Crystal	Symmetry	Theory	Minimum optical phonon frequency ω_min at the Γ point (imaginary modes negative) [cm^-1]
GaIn6As2Sb5	R3m, #160	MACE-MPA-0 (machine-learned potential)	19.98